DFT results

Formula  Symmetry  Case  expt.  Method  Result
CsLiHgS<sub>2</sub>  No. 67  -  -  r²SCAN  density 5.13 g/cm³; cohesive energy 2.74 eV/atom
gallium orthovanadate  No. 30  non-spin-polarized  -  r²SCAN  density 5.24 g/cm³; cohesive energy 5.43 eV/atom
Zr<sub>3</sub>B<sub>2</sub>  No. 194  -  -  r²SCAN  density 6.22 g/cm³; cohesive energy 6.48 eV/atom; states at Fermi level 0.45 per eV per atom
KNaIn2Te4  I-4  -  -  r2SCAN+rVV10  density 4.45 g/cm³; energy above competing phases 60 meV/atom; cohesive energy 2.92 eV/atom
cupric sulfide  No. 160  -  CuS (P63/mmc): cohesive energy = 670.2 kJ/mol (standard enthalpy of atomisation at 298 K); CuS (covellite, P63/mmc): density = 4.682 g/cm³ (298 K, X-ray density)  PBE  density 5.06 g/cm³; energy above competing phases 149 meV/atom; cohesive energy 3.34 eV/atom; states at Fermi level 0.73 per eV per atom
Tl2SiSe3  P-1  -  density = 6.49 g/cm³ (triclinic, X-ray density)  r2SCAN+rVV10  density 6.53 g/cm³; energy above competing phases -23 meV/atom; cohesive energy 3.49 eV/atom
KCuSe  P4/nmm  -  -  r²SCAN  density 4.41 g/cm³; energy above competing phases 90 meV/atom; cohesive energy 3.15 eV/atom
ferrous bromide  No. 62  -  FeBr2 (CdI2 type, P-3m1): density = 4.64 g/cm³  r2SCAN+U+rVV10  density 4.75 g/cm³; energy above competing phases 20 meV/atom